Simulation summary

* freestanding (001)-oriented nonpolar Pbcn ZrO<sub>2</sub> thin film with a thickness of 6 cation layers, indexed with a = 5.0 Å, b = 5.6 Å, c = 5.2 Å, no adsorbates: r2SCAN+rVV10 (remark: not checked against measurements; the Pbcn crystal isn't quite a minimum; the film left that phase as it relaxed, and what it became depends on the search) slab energy in excess of the bulk crystal divided by the total area of both surfaces 1.722 J/m^2, excess energy over the monoclinic bulk crystal (space group P21/c) 648.3 meV per cation, size of the vacuum-level shift from one face to the other 0.00 eV
* a free-standing (011) film of 8 cation layers cut from polar orthorhombic (Pca21) Hf0.5Zr0.5O2, polar axis c, Hf and Zr in alternate planes, bare, faces named by its polarization as cut: r2SCAN+rVV10 (remark: not checked against measurements; the film left that phase as it relaxed, and what it became depends on the search) slab energy in excess of the bulk crystal divided by the total area of both surfaces 1.680 J/m^2, excess energy over the monoclinic bulk crystal (space group P21/c) 530.1 meV per cation, vacuum level offset ΔE<sub>vac</sub> (positive polar face minus negative polar face) 0.00 eV
* a free-standing (101) film of 8 cation layers cut from polar orthorhombic (Pca21) HfO2, polar axis c, with 2 × (OH⁻ added on the positive face and H⁺ added on the negative face) per 36 Å² cell: r2SCAN+rVV10 (remark: not checked against measurements; includes the effect of the field from its faces' net charge) surface excess energy per unit area relative to the parent crystal and gaseous H<sub>2</sub>O at 0 K, averaged over both sides 1.257 J/m^2, relative energy ΔE taking the bulk m-phase (P21/c) and isolated H<sub>2</sub>O at 0 K as zero 401.7 meV per cation, energy of reaction of the pristine film with H<sub>2</sub>O, per charge pair formed on its faces (negative if exothermic) -2.528 eV